DFT results

crystal  space group  case  measured  functional  result
TiTaAl6  P4/mmm  neutral Al vacancy (next to 8 Al and 4 Ti), 32-atom cell, from the pure elements  -  MACE-MPA-0 (machine-learned potential)  defect formation energy 2.16 eV
rutile (titanium dioxide)  -  (0 0 1) facet, 5.9 Å film  TiO2 (rutile, P42/mnm): electron affinity 4 eV (single crystal, derived from Au barrier height, assuming effective mass 9 m0, Au Schottky barrier)  PBEsol  electron affinity (EA) 4.11 eV